Calculated properties

PbGe in F-43m, +0.75% biaxial strain in the (110) plane by WC => D(E) averaged from about 0.2 eV below to about 0.2 eV above E_F 0.209 states/eV per atom, Fermi-surface average of v_F 8.008 10⁵ m/s
Cu3PS4 in Pm, monoclinic, +1.6% isotropic strain within the (001) plane by MS2 => D(E) averaged from about 0.2 eV below to about 0.2 eV above E_F 0.404 states/eV per atom
MnNi6Al in P4/mmm, tetragonal by PBE => D(E) averaged from about 0.2 eV below to about 0.2 eV above E_F 0.845 states/eV per atom, spin polarization around the Fermi energy -28.98 %, largest on-site spin moment 3.220 μ_B
Zr2Ti2VN5 in R-3m, rhombohedral, -0.8% isotropic strain within the (0001) plane by PBE => D(E) averaged from about 0.2 eV below to about 0.2 eV above E_F 0.475 states/eV per atom, strain-induced change in total energy 1.710 meV atom⁻¹, mean in-plane stress σ_∥ (positive = tensile) -3.796 GPa
SrAg2Ga in R-3m, rhombohedral by PBE => D(E) averaged from about 0.2 eV below to about 0.2 eV above E_F 0.501 states/eV per atom, Fermi-surface average of v_F 6.935 10⁵ m/s
MoP2 in C2/m, monoclinic by LDA => D(E) averaged from about 0.2 eV below to about 0.2 eV above E_F 0.249 states/eV per atom
TiMoN2 in P6_3/mmc, hexagonal by PBE => D(E) averaged from about 0.2 eV below to about 0.2 eV above E_F 0.596 states/eV per atom
Ti4MoN5 in C2/m by PBEsol => D(E) averaged from about 0.2 eV below to about 0.2 eV above E_F 0.376 states/eV per atom
TaWSe4 in P-6m2, hexagonal, +1.5% uniaxial strain parallel to [11-20] by PBE+D3(BJ) => D(E) averaged from about 0.2 eV below to about 0.2 eV above E_F 0.418 states/eV per atom, strain-induced change in total energy 2.075 meV atom⁻¹, longitudinal stress in uniaxial tension (+) or compression (−) 2.280 GPa
TaNbN2 in Pmm2, orthorhombic by LDA => D(E) averaged from about 0.2 eV below to about 0.2 eV above E_F 0.073 states/eV per atom
Ta2TiC2Si in I4mm, tetragonal by r²SCAN => D(E) averaged from about 0.2 eV below to about 0.2 eV above E_F 0.228 states/eV per atom
NiAs-type SnCu in P6_3/mmc, hexagonal, under uniaxial strain of +1% in the [0001] direction, other dimensions fixed by LDA => D(E) averaged from about 0.2 eV below to about 0.2 eV above E_F 0.326 states/eV per atom, Fermi-surface average of v_F 11.13 10⁵ m/s, strain-induced change in total energy 1.171 meV atom⁻¹, longitudinal stress in uniaxial tension (+) or compression (−) 1.854 GPa